{"formula": "Zn_3 cluster on the clean InP(110) surface", "case": "lowest-energy structure found, unreacted with the surface", "xc": "rev-vdW-DF2", "remark": "the same calculation in r2SCAN+rVV10 missed its lab check; may include a change of the surface itself; the intact adatom is only metastable", "energy gain per atom on clustering of isolated adatoms (positive if clustering is favourable) [eV]": 0.04}